First-principles data

crystal  symmetry  method  mean distance between the F site and its first-shell neighbors [Å]
ZrF$_4$  P2/c  r²SCAN+D3(BJ)  2.117